Crystal & Space group & Case & Method & Remark & Result \\
\hline
Sr3Al4O9 & P-1 & neutral aluminum vacancy, 2i site at (0.43, 0.81, 0.92), Al-rich conditions & r²SCAN & - & defect formation energy without geometry optimisation 13.08 eV; ΔM_tot 1 μB \\
Na2Se3 & Pnma & arsenic on the selenium site, Wyckoff position 4c at (0.38, 0.25, 0.2) & r2SCAN with HSE06 band edges & - & unpaired-spin count for q = +1 0.00; unpaired-spin count for q = 0 1; unpaired-spin count for q = -1 0.00 \\
NiV2O6 & C2/c & (100) face, top layer 2 O, then V and O & r2SCAN+U & - & atom-projected moment m of the Ni atoms closest to the surface 1.67 μB \\
K2LiGaF6 & Fm-3m & lithium-on-gallium antisite & r2SCAN with HSE06 band edges & further charges may be stable & unpaired-spin count for q = -1 1; unpaired-spin count for q = -2 0.00 \\
YNiGe2 & Cmcm & (131) face, top layer Ni, then Ge & r²SCAN & - & outward shift δz of outer Ni atoms with respect to mid-slab -0.39 Å \\
t-BaSnF4 & - & (001) face, top layer Sn, then 2 F, from the bulk band edges & r2SCAN+rVV10 & - & VBM depth below vacuum 5.99 eV \\
Ca3B2N4 & Pnnm & Li on Ca's site, site 4g at 0.25 0.24 0 & r2SCAN with HSE06 band edges & further charges may be stable & unpaired-spin count for q = 0 1; unpaired-spin count for q = -1 0.00 \\
Sr2GeO4 & P21/c & fluorine on the oxygen site, Wyckoff site 4e at 0.14, 0.17, 0.14, growth conditions giving the lowest defect formation energy & r2SCAN with HSE06 band edges & - & formation energy E_f of the defect with charge +1 for a Fermi level at the top of the valence band -2.22 eV; formation energy E_f of the defect with charge 0 for a Fermi level at the top of the valence band 2.12 eV; formation energy E_f of the defect with charge -1 for a Fermi level at the top of the valence band 5.50 eV \\
CuAlSeS & Cc & (010) surface, ending in Cu over AlSeS & r²SCAN & - & outward shift δz of outer Cu atoms with respect to mid-slab -0.64 Å \\
beta-Ga2O3 & - & titanium on the gallium site & r²SCAN & - & ε(+1/0) − E_v 2.99 eV \\
Ti3Sn7O20 & Cmmm & interstitial hydrogen atom & r2SCAN with HSE06 band edges & further charges may be stable & unpaired-spin count for q = +1 0.00; unpaired-spin count for q = 0 1 \\
Ba0.5Sr1.5CuO3 & Immm & disordered solid solution & r²SCAN & - & mean separation between nearest-neighbor barium and oxygen atoms 2.70 Å; mean separation between nearest-neighbor strontium and oxygen atoms 2.62 Å \\
Sr7Hf(BO3)6 & R-3 & Gd on Sr's site, site 3a at 0 0 0 & r2SCAN with HSE06 band edges & - & zero-phonon line (ZPL) for hole capture at q = 0 4.96 eV; E_rel (h⁺ capture at q = 0) 1.28 eV; average vibrational quantum for hole capture by a center of charge 0 74 meV; Huang–Rhys factor (lower bound) for hole capture in the 0 charge state 17.4; classical barrier for nonradiative hole capture in charge state 0 2.64 eV; peak photon energy emitted if hole capture by the 0 charge state is radiative 3.68 eV \\
fluorite CaF2 & - & complex of oxygen on the fluorine site and the fluorine vacancy & r²SCAN & - & complex binding energy for O_F^{0} + V_F^{+1} → (O_F-V_F)^{+1} (positive means attraction) 0.17 eV; complex binding energy for O_F^{-1} + V_F^{+1} → (O_F-V_F)^{0} (positive means attraction) 0.68 eV; complex binding energy for O_F^{-1} + V_F^{0} → (O_F-V_F)^{-1} (positive means attraction) 0.06 eV; complex binding energy for O_F^{-1} + V_F^{-1} → (O_F-V_F)^{-2} (positive means attraction) -0.58 eV \\
LaLuO3 & Pnma & (001) face, top layer 2 O, then O, from the bulk band edges & r²SCAN & - & electron affinity χ 0.42 eV \\
SrAgP & P63/mmc & native phosphorus interstitial, in the growth regime where the defect forms most readily & r2SCAN with HSE06 band edges & further charges may be stable & formation energy E_f of the defect with charge 0 for a Fermi level at the top of the valence band 1.50 eV; formation energy E_f of the defect with charge -1 for a Fermi level at the top of the valence band 1.50 eV; formation energy E_f of the defect with charge -2 for a Fermi level at the top of the valence band 2.53 eV; formation energy E_f of the defect with charge -3 for a Fermi level at the top of the valence band 3.45 eV \\
ZrIr3B4 & P63/m & (0001) surface, ending in half a plane of B over ZrIr3B3 & r²SCAN & - & scalar surface stress ½ Tr f (positive if tensile) 3.5 N/m \\
BaCaMnTe3 & Cmcm & (130) face, top layer Mn, then Ba, from the bulk band edges & r2SCAN+rVV10 & - & electron affinity χ 2.91 eV \\
Ba7SnBi2O2 & I4/mmm & (001) face, top layer Ba, then Bi & r2SCAN+rVV10 & - & surface energy γ 0.43 J m-2 \\
antiperovskite Fe3RhN & - & (100) face, top layer Fe2N, then FeRh & r²SCAN & - & work function 4.14 eV \\
ZrO2 & - & copper hopping between interstitial positions, monoclinic, q=+1 & HSE06 & this method missed its lab check & E_mig (within the (1 0 0) plane) 1.68 eV \\
CuAlTe2 & I-42d & native copper interstitial & r2SCAN+rVV10 with HSE06 band edges & - & zero-phonon line (ZPL) for hole capture at q = 0 1.34 eV; E_rel (h⁺ capture at q = 0) 0.34 eV; average vibrational quantum for hole capture by a center of charge 0 22 meV; Huang–Rhys factor (lower bound) for hole capture in the 0 charge state 15.5; classical barrier for nonradiative hole capture in charge state 0 0.72 eV; peak photon energy emitted if hole capture by the 0 charge state is radiative 0.99 eV \\
Sr3LaP3 & P213 & (110) face, top layer P, then Sr2P, from the bulk band edges & r2SCAN+rVV10 & - & VBM depth below vacuum 3.72 eV \\
Sr6Y2Al4O15 & C2 & zirconium on the yttrium site & DD-RSH-CAM & further charges may be stable & ε(+1/0) − E_v 6.59 eV; E_c − ε(+1/0) 0.88 eV; ε(0/-1) − E_v 6.77 eV; E_c − ε(0/-1) 0.70 eV \\
Zn2GeSiP4 & I-4 & O on P's site & r2SCAN with HSE06 band edges & - & unpaired-spin count for q = +1 0.00; unpaired-spin count for q = 0 1; unpaired-spin count for q = -1 0.00 \\
Mg2Cu3Si & P63/mmc & dilute Ru solute & r²SCAN & it replaces Cu & solution enthalpy at the solid solubility limit 0.54 eV; volume difference relative to the pure host 3.4 Å³ per solute atom \\
trirutile-type MgTa2O6 & - & (101) face, top layer O, then half a plane of Mg and O, from the bulk band edges & HSE06 & - & electron affinity χ 3.19 eV \\
SrCaSi & Pnma & silicon vacancy & r2SCAN with HSE06 band edges & further charges may be stable & unpaired-spin count for q = +2 0.00; unpaired-spin count for q = +1 1 \\
Sr2ZnSbP & P21/m & C on Sb's site & r2SCAN+rVV10 with HSE06 band edges & - & ε(0/-1) − E_v 0.01 eV; E_c − ε(0/-1) 0.98 eV \\
ScWN3 & P21/m & native nitrogen interstitial & r2SCAN with HSE06 band edges & further charges may be stable & emission FWHM at room temperature for electron capture in charge state +3 0.60 eV \\
CsDyS4 & P4/nbm & self-trapped hole (STH) & r2SCAN+rVV10 & no self-trapped carrier was found & trapping energy 0.00 eV \\
Sc0.5Mg0.5Pd3 & Pm-3m & random alloy & r²SCAN & - & E_form -0.67 eV per atom \\